moly disilicide (MoSi₂), step along [3-31] on the (110) surface, C11b, no reconstruction, single-height step; LDA on rescaled PBEsol geometries (remark: the same calculation in r2SCAN+rVV10 missed its lab check); isolated-step energy per unit length (extrapolated from terrace widths of 3.4 to 10.2 Å) 145.6 meV/Å
platinum (Pt) (Fm3̄m), step along [011] on the (100) surface, 1 ML high, unreconstructed; LDA on rescaled PBEsol geometries (remark: the same calculation in r2SCAN+rVV10 missed its lab check; not converged with the slab's thickness or the k-mesh); isolated-step energy per unit length (extrapolated from terrace widths of 4.2 to 15.2 Å) 11.5 meV/Å